- BaSnGeO5(1 1 0) surface (C2/c, #15), O-terminated, with Ba beneath, from the bulk band edges: r2SCAN E_vac − E_VBM 7.39 eV
- alpha-zinc sulfate, lithium replacing zinc (Li_Zn): DD-RSH-CAM (remark: further charges may be stable; By its imaginary polar vibration the perfect crystal would distort at 0 K, and these numbers are for the undistorted form) trap level Et − Ev (0/-1) 2.20 eV, trap depth Ec − Et (0/-1) 6.69 eV
- ordered Cd0.75Zn0.25Te (I-42m, #121), hydrogen at an interstitial site (H_i): DD-RSH-CAM trap level Et − Ev (+1/-1) 1.35 eV, trap depth Ec − Et (+1/-1) 0.77 eV
- Ag2Al2Te3S (C2, #5), nitrogen replacing sulfur (N_S): r2SCAN+rVV10 with HSE06 band edges trap level Et − Ev (0/-1) 0.07 eV, trap depth Ec − Et (0/-1) 2.09 eV